With rev-vdW-DF2//r²SCAN+rVV10, we obtain for a neutral Pb atom on Si's site in clean silicon (111) surface with a 2×2 array of adatoms (1.54 nm² surface cell) (remark: r2SCAN+rVV10 missed its lab check) a segregation energy from the sixth atomic layer to an adatom site, negative if favourable of -1.99 eV, an E_seg (layer 6 → layer 1, site beneath an adatom), negative if favorable of -0.99 eV, an E_seg (layer 6 → layer 1, threefold site), negative if favorable of -1.36 eV, an E_seg (layer 6 → layer 2), negative if favorable of -0.57 eV and a ΔE_seg from layer 6 to layer 3, negative when the atom prefers layer 3 of -0.27 eV.